formula	case	theory	remark	energy of the equally strained crystal that it was cut from relative to the bulk monoclinic (P21/c) phase without strain [meV per cation]
a free-standing (011) film of 5 cation layers cut from polar orthorhombic (Pmn21) HfO2	indexed on a 3.4 × 5.1 × 3.8 Å cell, at -1.5% biaxial strain, bare, faces named by its polarization as cut	r2SCAN on r2SCAN+rVV10 geometries	not checked against measurements	149.4